{"compound": "amorphous InGaZnO₄ quenched at 3 K/ps", "system": "In atom (neighbours O at 2.00, 2.05 and 2.27 Å; H at 1.81 Å; nearest metal Zn at 3.25 Å; 1.81 Å from the defect) at an O vacancy holding two H (charge 0; as two H on metals; the missing O was bonded to 2 In and 1 Zn; nearest metals In at 2.0 Å, In at 2.1 Å, Zn at 2.2 Å, Ga at 2.9 Å and Zn at 3.3 Å)", "method": "r2SCAN", "remark": "not checked against measurements; a learned potential made the glass; with the core hole its sign may differ", "ΔEB(In 1s, initial state) with respect to the pristine-film In average [eV]": 0.70, "initial-state ΔBE(In 1s) vs. the same atom without the defect [eV]": 0.76}
{"compound": "amorphous SiO₂ with a methylated surface, used as a model of SiOCH, having 2.8 Si-CH₃ and 1.4 OH per square nanometer", "system": "reaction O-H* + HfCpCl3 → O-Hf(C5H5)Cl2* + HCl (HfCpCl3 = trichloro(cyclopentadienyl)hafnium), 1.45 nm² cell", "method": "HSE06-D3(BJ)//r²SCAN+rVV10", "remark": "not checked against measurements; one patch of a glass that a learned potential made; the slab may have a lower form", "reaction energy to the adsorbed products, relative to the separated reactants [eV]": -0.75, "ΔE_rxn (separated reactants → separated products) [eV]": -0.40, "desorption energy of the gaseous by-product [eV]": 0.35}
{"compound": "a 6-atom Ru cluster on bare monoclinic HfO2(-111)", "system": "lowest form found, unreacted with the surface", "method": "rev-vdW-DF2", "remark": "the same calculation in r2SCAN+rVV10 missed its lab check", "formation energy per atom relative to the bulk metal [eV]": 2.28, "cohesive energy per atom of the adsorbed cluster, including its bonding to the surface, vs. free atoms (positive = bound) [eV]": 4.88, "fragmentation energy into adsorbed clusters of 4 and 2 atoms [eV]": 4.08, "fragmentation energy into adsorbed clusters of 3 and 3 atoms [eV]": 4.47}
{"compound": "Ru(tmm)(CO)3 adsorbed on Ru(0001) precovered with 3.8 NH per nm²", "system": "1.59 nm² cell, tmm: trimethylenemethane", "method": "r²SCAN+rVV10//rev-vdW-DF2", "remark": "the same calculation in rev-vdW-DF2 missed its lab check on clean surfaces; an adsorbed state may be short-lived", "energy of adsorption (negative = exothermic) [eV]": -3.40, "adsorption energy penalty vs. the clean surface (positive = weaker binding) [eV]": 0.60}
{"compound": "Si(110), with one H on each top Si atom", "system": "reaction Si-H* + SiMe3(NMe2) → Si-SiMe3* + HNMe2 (SiMe3(NMe2) = (dimethylamino)trimethylsilane), 1.25 nm² cell", "method": "ωB97M-V//r²SCAN+rVV10", "remark": "r2SCAN+rVV10 missed its lab check on barriers; a higher saddle may lie on the way; the saddle covers only part of the step", "activation barrier relative to the adsorbed state [eV]": 1.76, "saddle-point energy relative to the isolated reactants [eV]": 1.24}